formula & space group & theory & result \\
\hline
triclinic chromium tungsten oxide (CrW$_3$O$_{12}$) & P1, #1 & r2SCAN shifted to the HSE06 gap & refractive index at 589 nm (at 15° from b) 2.40; refractive index at 589 nm (at 22° from c) 2.57; refractive index at 589 nm (at 15° from a) 2.61 \\
tetragonal Ba$_2$TiGe$_2$O$_8$ & P4bm, #100 & r2SCAN shifted to the HSE06 gap & refractive index at 589 nm (across c) 1.80; refractive index at 589 nm (along c) 1.87 \\
tetragonal ScCoBC & P4/nmm, #129 & r2SCAN & volume 11 Å³/atom \\
monoclinic Rb$_3$Pu(PO$_4$)$_2$ & C2/m, #12 & r2SCAN & electron density of states mass 13 m_e; effective density of conduction states at 300 K 1.2e+21 per cm³; distance to the next conduction band of its spin 0.00 eV; distance to the conduction bottom of the other spin 1.42 eV; hole density of states mass 24 m_e; effective density of valence states at 300 K 2.9e+21 per cm³ \\